Computed values

A Ga atom (neighbours O at 1.85, 1.87 and 1.90 Å; nearest metal Ga at 3.23 Å; 2.91 Å from the defect) with the most spin in its sphere at an O vacancy holding one H (charge 0; as H on metal; the missing O was bonded to 2 In, 1 Ga and 1 Zn; nearest metals In at 1.9 Å, In at 2.5 Å, Zn at 2.6 Å, Ga at 2.9 Å and Zn at 3.4 Å) in a-InGaZnO4 (low density, 4.75 g/cc) was studied in r²SCAN (remark: a learned potential made the glass; it may ionize in a larger cell; this form is never the stable one in HSE06), where its s-like net spin within the atom's PAW radius equals 0.127 electrons, its p spin population ρp inside the atom's PAW sphere equals 0.079 electrons and its d-projected spin population within the atomic PAW sphere equals 0.005 electrons.